| Compound | Space group | System | Theory | Remark | Result |
|---|---|---|---|---|---|
| Y2MnIrPb2 | P-4m2 | on the lattice of Y2MnCoPb2 | PBEsol | - | mean nearest-neighbor separation 2.861 Å; average nearest-neighbor distance at the 12-coordinate Ir site 2.962 Å |
| ScSn2TaO6 | Pmm2 | on the lattice of ScPb2TaO6 | PBE | - | theoretical E_gap 1.66 eV |
| PZT 50/50 | Pmm2 | under uniaxial strain of +1.5% in the [100] direction | r²SCAN | - | theoretical E_gap 2.69 eV |
| ScGa2AlO6 | R3 | -2.25% biaxial strain in the (0001) plane | PBEsol | - | theoretical E_gap 4.42 eV |
| ZnCr2O4 | Fd-3m | +2.4% biaxial strain in the (001) plane | optB86b-vdW+U | not the ground state | largest on-site spin moment 2.938 μ_B |
| Mo2W2Se5Te3 | P3m1 | under uniaxial strain of -2% in the [11-20] direction | rev-vdW-DF2 | doubtful: the gap is so narrow that the bands may be inverted | hole conductivity effective mass (directional harmonic mean) 1.750 mₑ |
| mercury(II) bromide | - | 2D sheet | PBE | - | EA 4.95 eV |
| Co6La2Ba4O13 | Fmmm | - | PBE+U | - | average volume per atom 15.2 Å³/atom |
| ordered Sn0.125Si0.875 | Pm | -1% equibiaxial strain in (001) | PBE | - | maximum first-shell Sn–neighbour separation r_max 2.585 Å; lattice strain perpendicular to the (001) planes 0.742 % |
| Cu2SiO4 | I-42m | - | SCAN | - | N(E) within ~0.2 eV of EF 0.466 states/eV per atom |
| V2Al3As3 | R32 | - | PBEsol | - | crystal density 5.528 g/cm³; mean nearest-neighbor separation 2.543 Å; unit-cell edge length a 6.843 Å; lattice parameter c 9.057 Å; average nearest-neighbor distance at the 14-coordinate Al site 2.893 Å |
| δ-GaSe | P63mc | +2.4% biaxial strain in the (0001) plane, other dimensions held | r2SCAN+D3(BJ)-ATM | - | total energy per atom referenced to zero strain 10.87 meV atom⁻¹; mean biaxial stress (tension positive) 2.777 GPa |